Simulation summary

## tetragonal GeO<sub>2</sub>(100) on top of PbBrF(001)
r²SCAN+rVV10 with HSE06 band edges results
valence offset (film less substrate): -1.68 eV
conduction offset (film less substrate): -1.20 eV

## CuBSe<sub>2</sub>(101) on top of AlInN<sub>2</sub>(100) [wurtzite (11-20)]
r²SCAN+rVV10 with HSE06 band edges results
valence offset (film less substrate): 0.717 eV
conduction offset (film less substrate): 0.547 eV

## CaMnO<sub>3</sub>(100) on top of cubic HfO<sub>2</sub>(110)
r²SCAN+rVV10 with HSE06 band edges results
valence offset (film less substrate): -0.294 eV
conduction offset (film less substrate): -3.82 eV

## F-43m GaSb(110) on Pm-3m TlCl(110)
r²SCAN+rVV10 with HSE06 band edges results
valence offset (film less substrate): 1.71 eV
conduction offset (film less substrate): 0.0616 eV

## P43212 ZnP2(001) on C2/c NdB3O6(10-1)
r²SCAN+rVV10 with HSE06 band edges results
remark: 4f levels left out
valence offset (film less substrate): 3.08 eV
conduction offset (film less substrate): -2.25 eV

## ZnO(10-10) on top of IrF<sub>3</sub>(01-12)
r²SCAN+rVV10 with HSE06 band edges results
valence offset (film less substrate): -0.868 eV
conduction offset (film less substrate): -1.58 eV

## Pm-3m Ca3PN(110) on P-4m2 InGaAs2(112) [zincblende (110)]
r²SCAN+rVV10 with HSE06 band edges results
valence offset (film less substrate): 0.529 eV
conduction offset (film less substrate): 1.59 eV

## BaMgF<sub>4</sub>(010) on top of CuGaSe<sub>2</sub>(101), lattice match 2
r²SCAN+rVV10 with HSE06 band edges results
valence offset (film less substrate): -4.82 eV
conduction offset (film less substrate): 3.28 eV